Calculated properties

Ca$_{2}$CoF$_{7}$ (calcium cobalt fluoride) (No. 62) | r2SCAN+U shifted to the HSE06 gap | optical absorption edge at 1 μm⁻¹ (direct transitions only) 4.40 eV | calculated energy difference ΔE (absorption onset minus band gap) 0.02 eV | optical absorption edge at 10 μm⁻¹ (direct transitions only) 5.20 eV | direct absorption coefficient at 589 nm 0.00 per μm | ideal solar cell efficiency for a 0.5 μm thick absorber with direct absorption only 0.0 %